| Formula | Space group | Functional | Average distance from Te to its 4 nearest neighbors [Å] |
|---|---|---|---|
| arsenopyrite-type FeAsTe | - | DFT (r2SCAN) | 2.610 |
| Cu2HgGeTe2S2 | Fmm2 | DFT (r2SCAN) | 2.622 |